Computed values

PBE+D3(BJ) predicts that a sheet of rhombohedral Hf3S5Te (R3) (1 layer) has an average electron effective mass of 0.40 mₑ.

WC predicts that C_N (next to 2 Hf and 4 Ti) in orthorhombic HfTi3N2 (Pmn2_1) (25% C) has a DOS near E_F (about ±0.4 eV) of 0.555 states/eV per atom.

PBE predicts that the chalcopyrite cadmium germanium arsenide(110) surface (8.6 Å film) has an electron affinity χ of 4.37 eV.

PBEsol predicts that the (11-20) surface of Co2AsI (P-6m2) (9.0 Å film) has a DOS near E_F (about ±0.2 eV) of 1.037 states/eV per atom.

HSE06 gives a (110) film of potassium chloride (about 8 Å thick, with Rb for the outermost K) a theoretical electronic band gap of 5.22 eV.

PBEsol predicts that the rhombohedral Sn5SSe4(11-20) surface (R-3m) (4.2 Å film) has a surface energy of 0.23 J/m^2.

r2SCAN+D3(BJ) gives As_S in α-Hg3S2Cl2 (1 in 8) a theoretical maximum bandgap in the neighbourhood of the Fermi energy of 1.069 eV and a theoretical electronic gap between occupied and empty levels of 0.752 eV. As measured, undoped Hg3S2Cl2 (I213) has a band gap of 2.56 eV (indirect).

r2SCAN predicts that a sheet of TaWSe4 (Pmmn) (2 layers) has a DOS near E_F (about ±0.2 eV) of 0.484 states/eV per atom.

LDA predicts that C49 TiSi2 (Cmcm) (under +1.5% of biaxial strain in the (010) plane) has a DOS near E_F (about ±0.4 eV) of 0.305 states/eV per atom.

PBE predicts that monoclinic MnCoSb4 (P2/m) has a net magnetization of 0.33 μB/atom.

r2SCAN gives HfNbTa4Si12 (I222) an average distance between Nb and its 10 nearest neighbours of 2.706 Å.

PBE+D3(BJ) gives C_i (q = 0) in gray antimony (Sb) (32-atom cell) a DOS near E_F (about ±0.4 eV) of 0.327 states/eV per atom.